First-principles data

## a-Al2O3 slab with 7.2 surface OH per nm², dimethylbis(methylcyclopentadienyl)hafnium adsorbed, surface cell area 2.22 nm²
rev-vdW-DF2//r2SCAN+rVV10 results
remark: not checked against measurements; includes a surface proton's move; one patch of a glass that a learned potential made; the slab has a lower form
non-dissociative adsorption energy (negative if bound): -0.93 eV

## 4H-SiC, C_{Si}–F_{C}, most stable configuration of each charge state
DD-r2SCAN results
remark: not checked against measurements
V_rel (q = 0): -2.4 Å3
dE_f/dε for biaxial strain in the (001) plane, tension positive, q = 0: 162 meV/%
lowest slope of formation energy vs. tensile strain among defect orientations, uniaxial stress along [100], charge 0: -33 meV/%
strain derivative of the defect formation energy for uniaxial stress along [100] (tensile strain positive), charge state 0, maximum over defect orientations: 259 meV/%

## otherwise clean Si0.5Ge0.5(001)-2×1, strained to the lattice of Si (−2.0%), reaction PH* → P* + H* (decomposition of an adsorbed fragment; the group's H moves to a surface Ge atom that is bonded to its site) bridging neighbouring atoms of two dimers in one row (Si and Si), 2.36 nm² cell
transition-state theory on r2SCAN+rVV10 results
remark: this method missed its lab check on barriers; one random arrangement of the alloy; the reference surface relaxed to a lower form
log10 of the rate constant in s⁻¹ at 400 °C: 4.5
log10 of the rate constant in s⁻¹ at 600 °C: 6.4
log10 of the rate constant in s⁻¹ at 800 °C: 7.6
log10 of the rate constant in s⁻¹ at 1000 °C: 8.5

## α-AlF3(11-20), reaction Al* + 3 F* → Al vacancy + AlF3(g) at a top Al atom (originally bonded to 5 F), 1.39 nm² cell
rev-vdW-DF2//r2SCAN+rVV10 results
remark: not checked against measurements
desorption energy (E_des) of the etch product: 3.52 eV

## In-Ga-Zn oxide (amorphous, 10:1:1 metal atomic ratio), In atom (with a share of the trapped electrons; neighbours O at 2.10, 2.11, 2.16 and 2.29 Å; nearest metal In at 3.20 Å; 2.28 Å from the defect) at an O vacancy (charge 0; the missing O was bonded to 3 In; nearest metals In at 1.8 Å, In at 2.3 Å, In at 2.3 Å, In at 3.1 Å and In at 3.6 Å)
LAK on r2SCAN geometries results
remark: such values missed their lab check, which had only other elements; a learned potential made the glass; it may ionize in a larger cell
¹¹⁵In C_Q: -253 MHz
η (EFG): 0.18

## Si, point defect Re_{i}, charge 0, spin 1/2, about D2 symmetry, nucleus: Si with 4 Si at 2.35 to 2.39 Å and 1 Re at 2.72 Å, 2.72 Å from the atom with the most spin, mean of 2 alike, the higher in isotropic coupling's size of 2 such
HSE06 results
remark: sensitive to the k-mesh; rough, as it's sensitive to the k-mesh; the isotropic part lacks core polarization
isotropic hyperfine interaction with the ²⁹Si nucleus: 21.7 MHz
anisotropic HF interaction constant b for ²⁹Si (defined by A∥ = a + 2b): -0.94 MHz

## reaction SiN(C(CH3)(NCH3))(CH3)* → Me-amd* + Si* on Ru/Si-terminated CsCl-type RuSi(110), Me-amd: N,N'-dimethylacetamidinate
harmonic transition-state theory on optB88-vdW//rev-vdW-DF2 results
remark: the same calculation in rev-vdW-DF2 missed its lab check on barriers; the barrier may be far too high, as the path may not begin at the reactant's lowest pose
base-10 logarithm of the forward reaction rate constant in s⁻¹ at 200 °C: 8.7
base-10 logarithm of the forward reaction rate constant in s⁻¹ at 300 °C: 9.4
base-10 logarithm of the forward reaction rate constant in s⁻¹ at 400 °C: 9.8
log10 kb (s⁻¹ per site, unit coverages) at 300 °C: 10.9

## a (100) superlattice of anatase TiO2 and HfO2, 1 and 1 cation planes in turn, stress-free, space group P21/m
r2SCAN+rVV10 results
remark: not checked against measurements
average Hf bond length: 2.058 angstrom
length of the shortest bond to any hafnium atom: 2.019 angstrom
effective coordination number of Hf: 5.9
max. Hf displacement from ideal site: 0.14 angstrom
average Ti bond length: 1.950 angstrom
length of the shortest bond to any titanium atom: 1.846 angstrom

## GaAs, point defect B_{Ga}, most stable configuration of each charge state
HSE06 results
V_rel (q = 0): -22.7 Å3
dE_f/dε for biaxial strain in the (001) plane, tension positive, q = 0: 117 meV/%
strain derivative of the defect formation energy under uniaxial tension along [110], charge state 0: 58 meV/%

## cubic ZnS (F-43m, no. 216), slip by 1/2[1-10] on the (111) plane, shuffle-set slip, 10×10²⁰ valence-band holes per cubic centimeter
r2SCAN results
remark: not checked against measurements
unstable stacking fault energy γ_usf with in-plane relaxation also allowed: 834 mJ/m²
position of the unstable stacking fault as a fraction of the slip vector (normal and lateral relaxation): 0.5

## 2-atom rhodium cluster on the (111) surface of iridium, best structure from the search, no reaction with the substrate
r2SCAN+rVV10 results
remark: this method missed its lab check
energy released per atom when isolated adatoms aggregate into the cluster (positive if exothermic): 0.27 eV
binding energy of one atom to the rest of the adsorbed cluster, relative to an isolated adatom (positive if bound): 0.54 eV
energy per atom relative to the bulk metal: 1.03 eV
per-atom atomization energy of the supported cluster, to free atoms and the bare surface: 4.76 eV

## gas-phase dissociative electron attachment e⁻ + GaF3(OMe2) → GaF2(OMe2) + F⁻
B2GP-PLYP-D3(BJ)//ωB97X-D3(BJ) results
remark: not checked against measurements
thermodynamic threshold (T = 0 K): 2.26 eV

## bulk solid ZrF4 (C2/c), etch reaction ZrF4(s) + 4 Hhfac(g) → Zr(hfac)4(g) + 4 HF(g)
rev-vdW-DF2//r2SCAN+rVV10 results
remark: only r2SCAN+rVV10 has a lab check's verdict
overall reaction energy, normalised to the number of atoms removed: 1.69 eV

## In-Ga-Zn oxide (amorphous, 4:2:3 metal atomic ratio), Zn atom (bonded to 4 O; 3.26 Å from the defect) at interstitial H (charge +1; as a hydroxyl; nearest metals Ga at 2.3 Å, Zn at 2.4 Å, Ga at 2.8 Å, In at 3.1 Å and Zn at 3.2 Å)
HSE06 on r2SCAN geometries results
remark: such values missed their lab check; a learned potential made the glass
⁶⁷Zn quadrupolar coupling constant C_Q: 50.9 MHz

## one Hf atom on free-standing graphene with a four-atom vacancy (one C plus its three nearest neighbours removed) whose 6 rim atoms each carry one H, at its final position after adsorption
r2SCAN+rVV10 results
remark: this method missed its lab check
normal distance to the central plane of the 2D layer: 0.41 angstrom

## InGaZnO4 (amorphous, quench rate = 270 K/ps), O atom (bonded to 1 In and 2 Ga; to 2 In and 2 Ga without the defect; 2.60 Å from the defect) at interstitial H (charge +1; as a hydroxyl; nearest metals Zn at 2.4 Å, Zn at 2.5 Å, Zn at 2.6 Å, Ga at 2.6 Å and In at 2.6 Å)
r2SCAN results
remark: such values missed their lab check; a learned potential made the glass
¹⁷O NMR quadrupolar coupling parameter C_Q: 4.63 MHz
η (EFG): 0.45